Computed values

gas-phase conversion of NbH3F2 to NbH4F via protonolysis by H2 with release of HF by ωB97X-D3(BJ) => newly formed Nb–H bond distance in product 1 1.70 Å, first-product Mayer bond order for the newly created Nb–H bond 0.95, q_Hirshfeld(Nb) in product 1 0.75 e, length of the newly formed H–F bond in the second product 0.93 Å, H–F Mayer bond order in the second product (new bond) 0.97